First-principles data

With DFT-PBEsol, we obtain for a Ce dopant on a La site (CeLa) (site 2 of 2) in NbLa2NaO6 (R3) (site fraction 1/6) a total spin moment m_s of the cell of 1 μB and a maximum spin magnetic moment on a single atom of 0.843 μB.

With DFT-r2SCAN, we obtain for a Br dopant on an O site (BrO) (site 1 of 2) in NiB2O4 (C2/c) (12.5% Br substitution) (remark: not the ground state) a total spin moment m_s of the cell of 3 μB and a maximum spin magnetic moment on a single atom of 1.408 μB.

Calculations on a P dopant on an O site (PO) (4-fold site) in CrRbS2O8 (P-3) (site fraction 1/24) with WC (remark: doubtful: the run may have ended in a false, metastable or unconverged electronic or spin state) yield a total spin moment m_s of the cell of 10 μB.

Calculations on an Ir dopant on a Fe site (IrFe) (site 1 of 2) in orthorhombic FeSi2 (site fraction 1/8) with DFT (LDA) (remark: doubtful: the moment doesn't fit the electron count, so bands are partly filled on this k-mesh) yield a total spin moment m_s of the cell of 0.676 μB and a maximum spin magnetic moment on a single atom of 0.115 μB.